Fe₂Co₃NiCuTe (R-3m) by r2SCAN meta-GGA => density 7.95 g/cm³, E_compound − E_competing phases 50 meV atom⁻¹, atomisation energy per atom 4.40 eV per atom, density of states at the Fermi level 0.52 per eV per atom
BaY₂Hf₄Se₁₂ (C2/m), treated as non-magnetic by r2SCAN+rVV10 => density 6.01 g/cm³, atomisation energy per atom 5.48 eV per atom
Zr₃GeO₈ (I-42m) by DFT (PBEsol) => density 6.04 g/cm³
cubic LaCuO₃ by r2SCAN+U => density 7.32 g/cm³, E_compound − E_competing phases 37 meV atom⁻¹
P15S2 (P21/c) by r2SCAN+rVV10 => density 2.43 g/cm³, E_compound − E_competing phases 32 meV atom⁻¹, atomisation energy per atom 3.50 eV per atom
Y₂S₃ (R-3m) by r2SCAN+D4 => density 3.55 g/cm³, E_compound − E_competing phases 103 meV atom⁻¹ [experimental value: Y2S3 (monoclinic, P21/m): density 3.91 g/cm³]
Tl2Ti4O9 (P-3c1) by r2SCAN+rVV10 => density 5.82 g/cm³, atomisation energy per atom 6.17 eV per atom
EuHg₇Zn₈Se₈S₈ (R3m) by r2SCAN+rVV10 => density 6.32 g/cm³, E_compound − E_competing phases 113 meV atom⁻¹, atomisation energy per atom 2.73 eV per atom
RaWS₄ (I4₁/acd) by r2SCAN meta-GGA => density 4.42 g/cm³, E_compound − E_competing phases -19 meV atom⁻¹, atomisation energy per atom 4.81 eV per atom
Pb8Tb18WI18 (Cm), no spin by r2SCAN+rVV10 => density 7.42 g/cm³, density of states at the Fermi level 0.264 per eV per atom
FeTi₄Sn₃O₁₆ (Cmmm) by r2SCAN+U => density 5.38 g/cm³, E_compound − E_competing phases 55 meV atom⁻¹
ScGa2RhO6 (P21/m) by r2SCAN meta-GGA => density 5.59 g/cm³, E_compound − E_competing phases 23 meV atom⁻¹, atomisation energy per atom 5.43 eV per atom
Hf₂Te (C2/m) by r2SCAN meta-GGA => density 9.68 g/cm³, E_compound − E_competing phases 26 meV atom⁻¹, atomisation energy per atom 5.55 eV per atom, density of states at the Fermi level 0.46 per eV per atom
BaO (P-6m2) by r2SCAN+rVV10 => density 6.30 g/cm³, E_compound − E_competing phases 108 meV atom⁻¹, atomisation energy per atom 5.26 eV per atom [experimental value: BaO (Fm-3m): cohesive energy 984 kJ/mol (heats of formation); BaO (cubic, Fm-3m): density 5.992 g/cm³ (single crystal, 298 K)]
potarite (PdHg) by r2SCAN meta-GGA => density 14.57 g/cm³, E_compound − E_competing phases -24 meV atom⁻¹, atomisation energy per atom 2.51 eV per atom, density of states at the Fermi level 0.25 per eV per atom [experimental value: density 15.09 g/cm³ (potarite, calculated from cell, X-ray)]
MgMoN₂ (R-3m) by r2SCAN meta-GGA => density 6.26 g/cm³, atomisation energy per atom 5.03 eV per atom, density of states at the Fermi level 0.318 per eV per atom
NbCo₄P₂ (P4₂/mnm) by r2SCAN meta-GGA => density 8.03 g/cm³, E_compound − E_competing phases 78 meV atom⁻¹, atomisation energy per atom 5.09 eV per atom, density of states at the Fermi level 0.65 per eV per atom
LaMgPd (P-62m) by r2SCAN meta-GGA => density 6.21 g/cm³, E_compound − E_competing phases -9 meV atom⁻¹, atomisation energy per atom 3.91 eV per atom, density of states at the Fermi level 0.72 per eV per atom
RhPtGe₂ (Pmn2₁) by revTPSS => density 11.93 g/cm³, density of states at the Fermi level 0.18 per eV per atom
BaTiN₂ (P4/nmm) by r2SCAN meta-GGA => density 5.54 g/cm³, E_compound − E_competing phases -117 meV atom⁻¹, atomisation energy per atom 5.59 eV per atom
Ba₅Nb₁₆O₂₅ (I4/mmm) by r2SCAN meta-GGA => density 6.85 g/cm³, E_compound − E_competing phases 36 meV atom⁻¹, atomisation energy per atom 6.66 eV per atom, density of states at the Fermi level 0.19 per eV per atom
Cu₃GaAl₈O₁₅ (P1) by r2SCAN meta-GGA => density 4.55 g/cm³, E_compound − E_competing phases 47 meV atom⁻¹, atomisation energy per atom 5.87 eV per atom
Pr₂Pt₂In (P4/mbm) by r2SCAN meta-GGA => density 10.78 g/cm³, E_compound − E_competing phases 33 meV atom⁻¹, density of states at the Fermi level 0.60 per eV per atom
BaLa₂SiO₃N₂ (P4/mbm) by r2SCAN+rVV10 => density 6.45 g/cm³, E_compound − E_competing phases 62 meV atom⁻¹, atomisation energy per atom 6.38 eV per atom
PdZr₈As₄Te₈ (R-3m) by r2SCAN meta-GGA => density 6.74 g/cm³, E_compound − E_competing phases 21 meV atom⁻¹, atomisation energy per atom 4.90 eV per atom, density of states at the Fermi level 0.42 per eV per atom
Sr₂C₃ (C2/m) by r2SCAN+rVV10 => density 4.08 g/cm³, E_compound − E_competing phases -68 meV atom⁻¹, atomisation energy per atom 5.60 eV per atom
Ti₈IrTaO₂₀ (I-4) by r2SCAN meta-GGA => density 5.12 g/cm³, E_compound − E_competing phases 52 meV atom⁻¹, atomisation energy per atom 6.69 eV per atom
open-framework Si (Si24) (Cmcm) by r2SCAN meta-GGA => density 2.15 g/cm³, E_compound − E_competing phases 111 meV atom⁻¹, atomisation energy per atom 4.56 eV per atom [experimental value: density 2.163 g/cm³ (Si24); Si (diamond, Fd-3m): cohesive energy 4.64 eV per atom (0 K)]
RbMgAs (P4/nmm) by r2SCAN meta-GGA => density 3.57 g/cm³, E_compound − E_competing phases -116 meV atom⁻¹, atomisation energy per atom 2.60 eV per atom
Ta₃Mn₃N (I4₁md) by r2SCAN meta-GGA => density 12.50 g/cm³, E_compound − E_competing phases -24 meV atom⁻¹, atomisation energy per atom 5.98 eV per atom, density of states at the Fermi level 0.41 per eV per atom
NdZnSbO (P4/nmm) by r2SCAN meta-GGA => density 6.94 g/cm³, E_compound − E_competing phases -45 meV atom⁻¹
CuNbO₃ (C2/m) by r2SCAN meta-GGA => density 4.86 g/cm³, E_compound − E_competing phases 52 meV atom⁻¹, atomisation energy per atom 5.89 eV per atom